formula, symmetry, case, theory, remark, theoretical E_gap [eV], experimental value
tetragonal V2PdAu5, I4/mmm, -, HSEsol, -, 0.00, -
orthorhombic Cd2ZnSeTe2, Cmc21, "(100) surface plane, film 6.6 angstroms in thickness", HSE06, -, 2.51, -
tetragonal Sc4ZrPd5, P4/mmm, -, HSE06, -, 0.00, -
InBiS2, -, "(100) film, about 12 Å thick (on the ordered crystal's own axes), with Te for the outermost S", HISS+SOC, -, 0.00, -
hexagonal Laves phase TaV2, -, "(10-10) surface plane, film 13.1 angstroms in thickness", BEEF-vdW, -, 0.00, "bulk TaV2 (C14, P63/mmc): band gap = 0 eV (a metal, no gap)"
monoclinic GdCuS2, P21/c, "(110) surface plane, film 9.3 angstroms in thickness", HSE12s, -, 2.23, -
monoclinic SbIn3S6, P21/m, -, revTPSS, -, 1.63, -
orthorhombic Fr4RbBr5, Immm, "(100) surface plane, film 5.1 angstroms in thickness", HSEsol, -, 4.86, -
hexagonal PtTe, P63/mmc, "(10-10) surface plane, film 3.7 angstroms in thickness", r²SCAN, -, 0.00, "bulk PtTe (orthorhombic): band gap = 0 eV (a metal, no gap)"
VNiGa, I4mm, "(110) surface, 11.3 Å film", PBEsol, -, 0.00, -
tetragonal TaNb8, I4/mmm, "(100) surface plane, film 19.6 angstroms in thickness", HSE06, -, 0.00, -
monoclinic Au3Ag2Zn2, C2/m, "(001) surface plane, film 18.9 angstroms in thickness", r²SCAN, -, 0.00, -
tetragonal ordered Zr0.8Ti0.2Zn, P4/mmm, "(110) surface plane, film 9.2 angstroms in thickness", HSE06, -, 0.00, -
monoclinic Y6Ga2SeS11, Cm, -, GLLB-SC, -, 3.71, -
orthorhombic BaAg2InSn, Imm2, "(010) surface plane, film 9.6 angstroms in thickness", r²SCAN, -, 0.00, -
NaCl-type strontium oxide, -, -, HSE06, -, 4.77, band gap = 5.9 eV (rock-salt)
RuCuZn2, -, "thin (110)-oriented layer, t ≈ 8 Å, outermost Cu atoms replaced with Ni", r²SCAN, -, 0.00, -
Zr5Ni2, C2/c, "(001) surface, 9.3 Å film", HSE06, -, 0.00, -
SnZrBr6, C2/m, "sheet, 2 layers", HSE06+D3, -, 2.69, -
orthorhombic plutonium, Fddd, "(010) surface plane, film 12.4 angstroms in thickness", r²SCAN, -, 0.00, "bulk Pu (γ, orthorhombic, Fddd): band gap = 0 eV (metallic, no gap)"
MoO3, P4/nmm, -, PBEsol, -, 0.00, MoO3 (Pnma): optical gap = 3.05 eV
marcasite iron(II) disulfide, Pnnm, -, HSE03, -, 2.35, -
tetragonal Ag2Zn2Sn, P4/mbm, "(100) surface plane, film 11.8 angstroms in thickness", HSE06, -, 0.00, -
hexagonal cesium vanadium trichloride, -, "(10-10) surface plane, film 12.4 angstroms in thickness", HISS, not the ground state, 4.41, -